Simulation summary

PET-OMat-S (machine-learned potential) gives MgCd₂Se₂Te (space group Cmc2₁, No. 36) a formation energy of -0.76 eV per atom.
PET-OMat-S+D3(BJ) (machine-learned potential) gives SrSiN2 (space group I-42d) a formation energy of -1.34 eV per atom.
r²SCAN gives Pd₅Sn (space group C2/m, No. 12) a formation energy of -0.37 eV per atom.
HSE gives AgGa₄AlSe₈ (space group P4̄2m, No. 111) a formation energy of -0.71 eV per atom.